First-principles data

We ran HSE12s on Sr6RhGa2 [P31m] and found that its average DOS within approximately ±0.4 eV of the Fermi level is 0.583 states/eV per atom. When a B-on-N substitution (site 3 of 3) in ZrHf₃N₃ [R3m] (1 in 12) is calculated with r2SCAN+rVV10, the average DOS within approximately ±0.4 eV of the Fermi level is 0.425 states/eV per atom. We ran r2SCAN on Sc₈Se₇N [I4/mmm] (far pair) (remark: doubtful: the cell's symmetry or starting geometry may have kept it from a lower structure) and found that its binding energy E_b of the defect pair (negative for attraction) is 0.643 eV. We ran HSE06 on Ta substituting for Ca in CaAl2O4 [P21/m] (1 in 4) and found that its calculated largest eigenvalue gap in the neighborhood of the Fermi level is 4.108 eV, its calculated occupied-unoccupied gap is 1.319 eV, its net spin magnetisation per cell is 1 μB and its maximum local spin moment is 0.645 μB. We ran HSE06 on neutral antisite I on the Mo sublattice in Mo₃Se₃I [R-3] (28-atom cell) and found that its average DOS within approximately ±0.4 eV of the Fermi level is 0.232 states/eV per atom. When a neutral Zr vacancy in ZrVRh6 [P4/mmm] (32-atom cell) is calculated with HISS, the average DOS within approximately ±0.4 eV of the Fermi level is 0.579 states/eV per atom. We ran HSE06 on the (101) surface of SnFe₈ [I4/mmm] (12.9 Å film) and found that its average DOS within approximately ±0.2 eV of the Fermi level is 0.334 states/eV per atom, its electron spin polarization in an energy window around E_F is -41.09 % and its maximum local spin moment is 3.217 μB. We ran WC on the (10-10) surface of Ga₆YCa₂ [P6/mmm] (12.7 Å film) (remark: doubtful) and found that its average DOS within approximately ±0.2 eV of the Fermi level is 0.483 states/eV per atom. We ran PBEsol on a Cr-on-Al substitution in τ-AlMn (1 in 16) (remark: doubtful) and found that its substitutional energy is 0.79 eV. We ran PET-MAD-S 1.6+D3(BJ) (machine-learned potential) on an Ag-on-Hg substitution (site 1 of 2) in Hg₂CuBS₄ [I-4] (1 in 8) and found that its substitutional energy is 0.14 eV. We ran HSE06 on Sr substituting for Ti in epsilon-Ti2N [P42/mnm] (1 in 16) and found that its average DOS within approximately ±0.4 eV of the Fermi level is 0.382 states/eV per atom. We ran SevenNet-0 (machine-learned potential) on UCe₃B₃C₅ [Pmm2] and found that its volume is 12.7 Å³/atom. When a Pb-on-Te substitution (next to 3 As) in Ge₂As₂Te₅ [P-3m1] (5% Pb) is calculated with MGGAC, the calculated occupied-unoccupied gap is 0.000 eV. We ran PBEsol on Si substituting for Nb in Nb [Im-3m] (1 in 32) and found that its average DOS within approximately ±0.4 eV of the Fermi level is 1.238 states/eV per atom. When the (100) surface of Pt4Si [P4/nmm] (5.9 Å film) is calculated with BLYP (remark: doubtful), the average DOS within approximately ±0.2 eV of the Fermi level is 0.929 states/eV per atom. When a neutral N-site vacancy (next to 2 Al and 2 Ga) in Al₃GaN₄ [P-4m2] (32-atom cell, from the pure elements) is calculated with r2SCAN, the formation enthalpy is 5.07 eV. We ran LDA on the (100) surface of IrRuO₄ [I4₁md] (9.5 Å film) (remark: doubtful: it includes the strain energy of another functional's geometry) and found that its E_surf is 1.98 J/m2. We ran r2SCAN on the (100) surface of ScSrSb [P4/nmm] (4.5 Å film) (remark: doubtful: the gap is so narrow that the bands may be crossed or inverted) and found that its calculated minimum direct band gap is 0.157 eV. When Mg2CdZnSe4 [Cm] is calculated with PBEsol (remark: without LO-TO splitting), the highest phonon wavenumber at q = 0 (without LO–TO splitting) is 301 1/cm. We ran PBEsol+DMFT on Na3CrH6 [R-3] and found that its maximum PM-phase persistent d-shell moment is 3.281 μB and its largest unscreened (instantaneous) d-shell local moment is 3.458 μB. When BaInAs [Pnma] is calculated with HSE06, the average DOS within approximately ±0.4 eV of the Fermi level is 0.150 states/eV per atom. When a Zr-on-Nb substitution in NbTi₂B₄ [Immm] (1 in 5) is calculated with LDA, the average DOS within approximately ±0.4 eV of the Fermi level is 0.339 states/eV per atom. We ran PBEsol on a Cl-on-P substitution in RhLaP [I4₁md] (1 in 10) and found that its substitutional energy is 0.72 eV. When PbFrSb [C2/m] is calculated with PET-MAD-S 1.6 (machine-learned potential), the bulk modulus K is 13 GPa. When GaInAsSb [Cm] is calculated with PET-MAD-S 1.6+D3(BJ) (machine-learned potential), the volume is 28.2 Å³/atom. We ran r2SCAN+D3(BJ)+SOC on the (100) surface of BiTi₃ [I4/mcm] (10.7 Å film) and found that its calculated E_g is 0.00 eV. Experimentally, bulk BiTi3 (phase not stated) has a band gap of 0 eV (a metal, no gap). When the (10-10) surface of Zn6Se5Te [P31m] (6.0 Å film) is calculated with PBEsol+D3, the VBM depth below vacuum is 5.82 eV. When the (110) surface of Al₄CuCo₃ [P2/m] (6.9 Å film) is calculated with r2SCAN, the average nearest-neighbour interatomic distance is 2.377 Å, the vertical distance between the film's topmost and bottommost nuclei is 6.078 Å and the shortest interatomic contact is 2.287 Å. When Pd substituting for Ta in Zn3Ta2O8 [C2/c] (1 in 4) is calculated with r2SCAN+rVV10, the net spin magnetisation per cell is 1 μB and the maximum local spin moment is 0.407 μB. When a Hg-on-Ga substitution in AlGaB₂As₄ [Amm2] (1 in 4) is calculated with PBEsol (remark: doubtful), the net spin magnetisation per cell is 0.193 μB and the maximum local spin moment is 0.027 μB. When the (110) surface of TiNiCuAl [F-43m] (10.4 Å film) is calculated with PET-OMat-S (machine-learned potential), the E_surf is 1.84 J/m2. We ran HSE06 on a Na-on-In substitution (site 2 of 3) in In₂Pt₃ [P6₃/mmc] (1 in 16) and found that its average DOS within approximately ±0.4 eV of the Fermi level is 0.221 states/eV per atom.